Computed values

NiIn in P6/mmm / BEEF-vdW / density: 7.97 g/cm³ / states at Fermi level: 0.51 per eV per atom
LiPtGe in Pnma, spin polarization neglected / r²SCAN / density: 9.40 g/cm³ / cohesive energy: 4.37 eV/atom / states at Fermi level: 0.318 per eV per atom
Co4Ga3Ge in R3 / r²SCAN / density: 8.82 g/cm³ / energy above competing phases: 50 meV/atom / cohesive energy: 4.03 eV/atom / states at Fermi level: 0.77 per eV per atom
La4ReI5 in C2/m / r²SCAN / density: 5.64 g/cm³ / energy above competing phases: 15 meV/atom / cohesive energy: 4.23 eV/atom / states at Fermi level: 0.49 per eV per atom
LiEuCdGe in F-43m / r²SCAN / density: 6.61 g/cm³ / cohesive energy: 2.43 eV/atom / states at Fermi level: 0.447 per eV per atom
YbBrF in P4/nmm / r2SCAN+rVV10 / density: 7.82 g/cm³ / energy above competing phases: -63 meV/atom / cohesive energy: 4.73 eV/atom
CaMnTc2O6 in P42/nmc / r2SCAN+U / density: 5.72 g/cm³ / energy above competing phases: -1 meV/atom
PtIn2 in Fm-3m, no spin / r²SCAN / density: 10.74 g/cm³ / cohesive energy: 4.10 eV/atom / states at Fermi level: 0.37 per eV per atom; vs expt.: PtIn2 (damiaoite, Fm-3m): density 10.94 g/cm³ (given as specific gravity)
alpha-BaZn2As2 / r2SCAN+rVV10 / density: 6.09 g/cm³ / energy above competing phases: -121 meV/atom / cohesive energy: 3.19 eV/atom
MgOs2O6 in P312 / r²SCAN / density: 9.00 g/cm³ / energy above competing phases: 55 meV/atom / cohesive energy: 5.41 eV/atom / states at Fermi level: 0.05 per eV per atom
Sr(ClO3)2 in Fdd2 / r2SCAN+rVV10 / density: 3.13 g/cm³ / energy above competing phases: 185 meV/atom / cohesive energy: 3.24 eV/atom; vs expt.: density 3.15 g/cm³ (orthorhombic, single crystal)
Tl2ZnBr4 in P4_2/mcm / r2SCAN+rVV10 / density: 6.09 g/cm³ / cohesive energy: 2.73 eV/atom
KTlFe2O4 in R-3 / r²SCAN / density: 5.50 g/cm³ / cohesive energy: 4.53 eV/atom
K3Fe2(PO4)3 in C2/c / r2SCAN+U / density: 3.00 g/cm³ / energy above competing phases: -11 meV/atom
Li2BO in P-3m1 / GGA-PBE / density: 2.27 g/cm³ / energy above competing phases: 309 meV/atom / cohesive energy: 4.27 eV/atom
RbCoF4 in P-62m / r2SCAN+U / density: 3.88 g/cm³ / energy above competing phases: 32 meV/atom
RbBiSe2 in R-3m / r2SCAN+rVV10 / density: 5.94 g/cm³ / energy above competing phases: -43 meV/atom / cohesive energy: 3.10 eV/atom
Co2PtZn2 in I4/mmm / r²SCAN / density: 11.57 g/cm³ / energy above competing phases: 73 meV/atom / cohesive energy: 3.85 eV/atom / states at Fermi level: 0.46 per eV per atom
Mg2RuH4 in Cmcm / r2SCAN+rVV10 / density: 3.69 g/cm³ / energy above competing phases: -30 meV/atom / cohesive energy: 3.20 eV/atom
ZrI2Cl2 in Cmmm / GGA-PBE / density: 3.46 g/cm³ / energy above competing phases: 64 meV/atom / cohesive energy: 3.68 eV/atom
ScWO4 in C2/m / r²SCAN / density: 7.04 g/cm³ / energy above competing phases: 13 meV/atom / cohesive energy: 6.80 eV/atom
RbLiFe2O4 in Pma2 / r²SCAN / density: 3.73 g/cm³ / energy above competing phases: 37 meV/atom / cohesive energy: 4.70 eV/atom
Be2AlB in I4mm / r²SCAN / density: 2.30 g/cm³ / energy above competing phases: 440 meV/atom / cohesive energy: 3.97 eV/atom / states at Fermi level: 0.22 per eV per atom
K5ScS4 in I-4 / r2SCAN+rVV10 / density: 1.85 g/cm³ / energy above competing phases: 77 meV/atom / cohesive energy: 3.62 eV/atom
ScMgSi in P-62m / r²SCAN / density: 2.81 g/cm³ / energy above competing phases: 113 meV/atom / cohesive energy: 3.94 eV/atom / states at Fermi level: 0.48 per eV per atom
KB3O5 in Cc / GGA-PBE / density: 1.95 g/cm³ / cohesive energy: 6.32 eV/atom
Fr7Fe2Cl11 in C2/m / r2SCAN+U+rVV10 / density: 5.21 g/cm³
perovskite YVO3 in Pnma / r2SCAN+U / density: 5.53 g/cm³ / energy above competing phases: -50 meV/atom
AlZrSe3 in P2_1/c / r²SCAN / density: 4.42 g/cm³ / cohesive energy: 4.63 eV/atom / states at Fermi level: 0.332 per eV per atom
CrNbVO6 in P42nm / r²SCAN / density: 5.15 g/cm³ / cohesive energy: 6.19 eV/atom
RbZnP in P63/mmc / GGA-PBE / density: 3.74 g/cm³ / energy above competing phases: -83 meV/atom / cohesive energy: 2.22 eV/atom
VSb2 in I4/mcm / r²SCAN / density: 7.62 g/cm³ / cohesive energy: 3.34 eV/atom / states at Fermi level: 0.456 per eV per atom